MgNiMnO4 (Cmmm) by r2SCAN+U → gain of a spin spiral over the lowest collinear order 0.8 meV per magnetic atom, twist of the spin spiral 365 ° per nm, period of the spin spiral 10 Å, angle from collinear of the spiral's nearest spins that turn 76 °
Ni$_3$AlSi$_2$ (P6/mmm, hexagonal) by DFT (r2SCAN) → volume 12.8 Å³/atom
MnInSi (P2$_1$, monoclinic) by DFT (r2SCAN) → formation energy -0.07 eV/atom
Ni$_4$Al$_2$O$_7$ (P$\bar{3}$m1, trigonal) by r2SCAN+U+rVV10 → shear modulus 74 GPa, Young's modulus 187 GPa
RbTlO2 (I-42d) by DFT (r2SCAN) → density 6.66 g/cm³, energy above competing phases 40 meV/atom, cohesive energy 3.21 eV/atom
Sc$_6$Ge (P$\bar{1}$, triclinic) by the learned potential PET-MAD, at its own relaxed structure and not DFT's → volume in a learned potential, at its own relaxed structure 23.17 Å³ per atom, formation energy in a learned potential, at its own relaxed structures -0.288 eV per atom, energy above rivals in a learned potential, at its own relaxed structures 71 meV per atom
ScFe$_2$Si$_2$ (I4/mmm, tetragonal) by DFT (r2SCAN) → calculated band gap 0.00 eV
CoPd$_2$ZrO$_6$ (Cm, monoclinic) by r2SCAN+U → density 6.64 g/cm³
PrZrCl$_7$ (P4$_2$/mmc, tetragonal) by r2SCAN+rVV10 → volume 37.2 Å³/atom
CdSnSb$_2$ (P2$_1$/c, monoclinic), (12$\bar{1}$)-oriented surface by r2SCAN+rVV10 → work function 4.45 eV
Re2TcO6 (P-31m) by DFT (r2SCAN) → largest atomic moment 1.52 μB, magnetisation 0.00 T, lead of parallel spins over the best other order -54.6 meV per magnetic atom
CdIn2GeAs4 (I-42m) by r2SCAN+rVV10 → density 5.59 g/cm³, energy above competing phases 6 meV/atom, cohesive energy 3.11 eV/atom
Er$_2$O$_2$(SeO$_4$) (I4$_1$/acd, tetragonal) by r2SCAN+rVV10 → density 7.80 g/cm³
CaMgCoSnS4 (I-4m2) by DFT (r2SCAN) → formation energy -1.11 eV/atom
RbSiNH$_4$F$_{14}$ (I$\bar{4}$, tetragonal) by derived from DFT (r2SCAN) → band gap of the r2SCAN run from which G0W0 starts 4.38 eV
MoMnSb$_2$ (P3m1, trigonal) by r2SCAN+rVV10 → largest atomic moment 4.02 μB, size of the spin polarisation at Fermi level 1 %
V$_2$NiSbPo (P$\bar{6}$m2, hexagonal) by DFT (r2SCAN) → density 8.48 g/cm³, energy above competing phases 167 meV/atom, cohesive energy 3.85 eV/atom, states at Fermi level 0.92 per eV per atom
Ho$_8$Ir$_{24}$B$_5$ (R$\bar{3}$m, rhombohedral) by DFT (r2SCAN) → shear modulus 119.8 GPa, Young's modulus 308 GPa
In$_{13}$P$_{11}$S$_3$ (P3, trigonal), (11$\bar{2}$0)-oriented surface by r2SCAN+rVV10 → surface energy 0.73 J/m2
TlCu$_3$ZnS$_3$ (Pmm2, orthorhombic) by DFT (r2SCAN) → formation energy -0.38 eV/atom
CoNiAl$_3$ (P3m1, trigonal) by DFT (r2SCAN) → magnetic moment 0.00 μB/atom
sodium trifluorocuprate (NaCuF$_3$) (P$\bar{1}$, triclinic), element: Na by DFT (r2SCAN) → energy above rivals once emptied of Na 6 meV per atom
CuWO4 (P2/c) by r2SCAN+U → lead of the best altermagnetic order over the best other -1.2 meV per magnetic atom
Mg$_2$VSe$_4$F (Pm, monoclinic) by r2SCAN+rVV10 → formation energy -1.49 eV/atom
TiAlSc16Fe3Cu15O38N (Cm, monoclinic) by r2SCAN+U → shear modulus 48 GPa, Young's modulus 131 GPa
TiCr$_2$In (P4mm, tetragonal) by DFT (r2SCAN) (remark: the magnetic order is undecided) → magnetic moment 0.00 μB/atom
In$_2$Sn$_3$Si$_2$ (Cmcm, orthorhombic) by DFT (r2SCAN) → formation energy 0.12 eV/atom
In$_2$GeTe$_4$ (P$\bar{3}$, trigonal) by r2SCAN+rVV10 → magnetic moment 0.00 μB/atom
cobalt monoboride (CoB) (R$\bar{3}$m, rhombohedral), (10$\bar{1}$1)-oriented surface, spin-unpolarized by DFT (r2SCAN) → surface energy 2.22 J/m2
Pd$_{10}$In$_7$ (P$\bar{3}$1m, trigonal) by DFT (r2SCAN) → formation energy -0.52 eV/atom
La$_2$YS$_5$ (P$\bar{1}$, triclinic), spin-unpolarized by r2SCAN+rVV10 → volume 24.3 Å³/atom
Na$_{12}$Li$_3$Nb$_4$O$_{16}$ (I$\bar{4}$3m, cubic) by DFT (r2SCAN) → density 3.92 g/cm³, cohesive energy 4.62 eV/atom